Task: estimate the vdW-DF3-opt2 result for a (10-10)-oriented SnCo3Ta2 surface (space group P6_3/mmc) (slab thickness = 12.9 Å).
Answer: N(E) within ~0.2 eV of E_F 1.283 states/eV per atom

Q: What does r2SCAN+rVV10 give for the (11-20) surface of Sr3Ni3Ga4 (space group R3m) (10.3 Å film)?
A: The N(E) within ~0.2 eV of E_F is 0.694 states/eV per atom.